Simulation summary

Q: What does r2SCAN (PySCF) give for the BF + H3Ge–OH insertion reaction?
A: The insertion barrier is -4.17 kJ/mol.

Q: What does ωB97M-V (PySCF) give for the insertion of BF into H3Si-OH?
A: The insertion barrier is 25.50 kJ/mol.

Q: What does r2SCAN give for the Ga-on-Ge defect in atomic layer 4 (site 3, next to 2 Ge and 2 Si atoms) of the Si0.5Ge0.5/amorphous Ti0.50(Si,Ge)0.50 junction, sample 10?
A: The volume added by the dopant is -2.28 Å³, the energy left once the dopant is taken out is 0.00033 eV and the volume change left once the dopant is taken out, in size is 0.42 Å³.

Q: What does CCSD(T) at the basis limit give for the SnHF + H3Si–PH2 insertion reaction?
A: The binding energy of the complex is 59.52 kJ/mol, the insertion barrier is 90.73 kJ/mol and the reaction energy is -70.98 kJ/mol.

Task: estimate the HSE06 (VASP, layers: 4) result for O2 on a monolayer of Rh on Ir(111), bare.
Answer: O2 dissociation barrier 0.00 eV and O2 dissociative adsorption energy -3.74 eV

Q: What does kinetic Monte Carlo on r2SCAN (VASP) give for the zirconium (0001) surface with adsorbed O from an O2 exposure of 30 × 10⁻⁶ Torr·s at 300 K?
A: The oxygen coverage is 0.50 ML.

Task: estimate the r2SCAN result for the As-for-Si substitution in layer 2 of a-Co0.50Si0.50/Si interface sample 1 (site 2, NN: 1 Co + 4 Si).
Answer: volume added by the dopant 2.44 Å³, energy left once the dopant is taken out 6e-05 eV and volume change left once the dopant is taken out, in size 0.027 Å³

Task: estimate the HSE06 (VASP, unrelaxed, k points: 2) result for B for Si in plane 3 (site 4, with 4 Si as neighbours) at a contact of amorphous Ti0.50Si0.50 on Si, sample 14.
Answer: segregation energy from the bulk -0.85 eV and shift of the electron barrier 0.390 eV

Task: estimate the kinetic Monte Carlo on BEEF-vdW (VASP) result for oxygen on the Ru(0001)-supported Pd monolayer following 30 L O2 exposure at 400 K.
Answer: oxygen coverage 0.00 ML

Task: estimate the r2SCAN (our DFT code, on a learned potential's structure, mesh ang: 32) result for a Σ11(332) grain boundary in Mo with O for its roomy atom and S for its tight atom.
Answer: segregation energy per defect -1.65 eV

Task: estimate the r2SCAN result for sulfur incorporated in the film on the Si site surrounded by 5 Ti and 3 Si atoms (site 8) in wide sample 9 of silicon contacted with amorphous Ti0.50Si0.50.
Answer: volume added by the dopant 8.31 Å³, energy left once the dopant is taken out 0.32 eV and volume change left once the dopant is taken out, in size 4.1 Å³

Task: estimate the HSE06 (VASP, on relaxed structures, arrangements: 3, test path: True) result for Ge migration along the O-Si⁴⁺-O path at the Si(110)/SiO2 interface (model D, around site 9, Si-O-Si angles 127° and 125°).
Answer: migration barrier 1.11 eV

Q: What does CCSD(T) at the basis limit give for the AlF + H3Si–NH2 insertion reaction?
A: The binding energy of the complex is 23.77 kJ/mol, the insertion barrier is 71.91 kJ/mol and the reaction energy is -107.95 kJ/mol.

Q: What does r2SCAN (VASP) give for oxygen on the Ir(111)-supported Pt monolayer following 100 L O2 exposure at 300 K?
A: The adsorption energy of the last O atoms is -0.73 eV and the mean O adsorption energy is -0.66 eV.

Q: What does HSE06 (our DFT code, unrelaxed) give for a-Ti0.50Si0.50/Si (contact sample 11, dopant: Al_Si, plane 3, site 1, NN: 4 Si)?
A: The segregation energy from the bulk is -0.8 eV and the shift of the electron barrier is 0.441 eV.

Q: What does r2SCAN (VASP, relaxed) give for sample 13 of Si0.5Ge0.5 contacted by amorphous Ti0.50(Si,Ge)0.50 with the Si atom at site 1 of plane 1 (adjacent to 2 Ge and 2 Si) replaced by B?
A: The segregation energy from the bulk is -0.43 eV, the shift of the electron barrier is 0.05 eV and the volume added by the dopant is -11.2 Å³.

Task: estimate the PET-MAD (a learned potential) result for oxygen on a monolayer of Tc on Pd(111) at -3% strain.
Answer: O adsorption energy at 1/4 ML -4.47 eV, O adsorption energy from 1/4 to 1/2 ML -4.22 eV, O adsorption energy from 1/2 to 1 ML -3.71 eV and upright O vibration at 1/4 ML 492 cm⁻¹

Q: What does r2SCAN give for B for Si in plane 3 (site 1, with 4 Si as neighbours) at a contact of amorphous Ni0.50Si0.50 on Si, sample 4?
A: The volume added by the dopant is -11.5 Å³, the energy left once the dopant is taken out is 0.00040 eV and the volume change left once the dopant is taken out, in size is 0.15 Å³.

Task: estimate the HSE06 result for O diffusion via O-Si⁴⁺-O around site 40 in model D of amorphous SiO2 (Si-O-Si bond angles of 123° and 128°).
Answer: formation energy relative to the atom in crystalline Si 3.74 eV, energy change in the hop 1.33 eV and migration barrier 2.84 eV

Q: What does r2SCAN (CP2K, on a learned potential's structure, mesh ang: 27, transmission mesh ang: 130) give for the Cu Σ11(332) grain boundary?
A: The specific resistance is 0.179 fΩ m².

Task: estimate the the mean of r2SCAN and BEEF-vdW result for oxygen on W(110), after 10 L of O2 at 300 K.
Answer: adsorption energy of the last O atoms -3.76 eV and mean O adsorption energy -3.97 eV

Q: What does r2SCAN (our DFT code, on a learned potential's structure, coarse mesh) give for a Σ3(111) grain boundary in Cu with O for its tight atom, in a 7-fold cell?
A: The segregation energy per defect is 0.0900 eV and the boundary energy is 0.0400 J/m².

Q: What does kinetic Monte Carlo on PET-MAD (a learned potential) give for oxygen on the Ru(0001)-supported Pt monolayer following 30 L O2 exposure at 400 K?
A: The oxygen coverage is 0.41 ML.

Task: estimate the HSE06 (our DFT code, free layers: 2, k points: 16, layers: 6) result for oxygen on a monolayer of Rh on Pt(111) at -1.3% strain.
Answer: O adsorption energy at 1/4 ML -2.67 eV and change in work function at 1/4 ML 0.92 eV

Task: estimate the kinetic Monte Carlo on r2SCAN (VASP) result for oxygen on Co(0001), after 30 L of O2 at 200 K.
Answer: oxygen coverage 0.35 ML

Q: What does HSE06 with spin–orbit coupling give for In for Si in plane 1 (site 5, with 4 Ti and 2 Si as neighbours) at a contact of amorphous Ti0.50(Si,Ge)0.50 on Si0.5Ge0.5, wide sample 4?
A: The segregation energy from the bulk is -0.91 eV and the shift of the electron barrier is 0.034 eV.

Q: What does r2SCAN (VASP, four layers) give for O/Pd(111) (ε = +2.9%)?
A: The O adsorption energy at 1/4 ML is -1.72 eV and the upright O vibration at 1/4 ML is 421 cm⁻¹.

Q: What does r2SCAN give for Se for Si in the film (site 13, with 6 Ti and 1 Si as neighbours) at a contact of amorphous Ti0.50Si0.50 on Si, sample 8?
A: The volume added by the dopant is 3.34 Å³, the energy left once the dopant is taken out is 0.00036 eV and the volume change left once the dopant is taken out, in size is 0.029 Å³.

Task: estimate the HSE06 (CP2K, on relaxed structures) result for As hopping along Si⁰-Si¹⁺-O at a Si(110)/SiO2 interface, model B (entry 29: Si-Si 2.41 Å, Si-O-Si 133°) at -1.2% strain.
Answer: energy change in the hop -0.360 eV

Q: What does r2SCAN (CP2K, on a learned potential's structure) give for boron migrating in charge state +1 along Si⁰-Si²⁺-O (entry 30, with 2.35 Å Si-Si bond and 138° Si-O-Si angle) at the model E interface between (110) silicon and SiO2?
A: The energy change in the hop is -1.50 eV.

Task: estimate the r2SCAN (CP2K, on a learned potential's structure, basis: TZVP, spin orbit: False) result for the Pb jump along Si(0)–Ge–O with Ge substituted for Si(III) at the SiO2/Si(001) interface (model A, entry 1, r(Si–Si) = 2.39 Å, θ(Si–O–Si) = 118°, strain ε = +2.5%).
Answer: energy change in the hop -1.32 eV

Task: estimate the r2SCAN result for As for Ge in the film (site 3, with 5 Ti and 2 Ge as neighbours) at a contact of amorphous Ti0.50(Si,Ge)0.50 on Si0.5Ge0.5, sample 3.
Answer: volume added by the dopant 4.28 Å³, energy left once the dopant is taken out -0.00051 eV and volume change left once the dopant is taken out, in size 1.8 Å³